First-principles data

With harmonic transition-state theory on r²SCAN+rVV10//rev-vdW-DF2, we obtain for the reaction Sc(cyclo[C(CH2)CHCHCHCH])* → Sc* + cyclo[C(CH2)CHCHCHCH]* on Al/Sc-terminated Al3Sc(111) precovered with 12.1 N per nm² (in-plane cell area 1.16 nm²) (remark: the same calculation in rev-vdW-DF2 missed its lab check on clean surfaces' barriers; the surface itself rearranges; the layer rearranges into a higher form than its reference, and a lower one may exist; the layer rearranges into a lower form than its reference; the layer has a lower arrangement that the search missed; counts from the reactant's rearranged layer; the top may be too high, as its layer is in a higher form than the reactant's; may include a further rebuilding of the surface) a common logarithm of the rate constant of the back reaction in s⁻¹ per site, at 300 °C and unit coverages of -14.4.